{"compound": "TbTiSi", "space_group": "No. 129", "system": "temperature: 300", "method": "r²SCAN", "relative weight of four-phonon processes in the scattering of heat-conducting phonons at 300 K (r2SCAN Boltzmann transport) [%]": 2.8, "phonon mean-free-path at a normalised accumulated thermal conductivity of 0.5 at 300 K (Peierls–Boltzmann equation, r²SCAN) [nm]": 206.9}